Simulation summary

When Al1 N2 Sc1 (P3m1) (at 5 GPa) is calculated with GW (G0W0@PBE), the calculated band gap is 4.5 eV.

When Sc2TaBiN4 (P-6m2) is calculated with PBE, the calculated band gap is 0.0 eV.

When S4 Se3 Sn4 Te1 (P3m1) is calculated with PBE+D3(BJ), the calculated band gap is 0.0 eV.

When Ag2 Cu1 Sn1 (P3m1) (at 5 GPa) is calculated with r2SCAN+rVV10, the calculated band gap is 0.0 eV.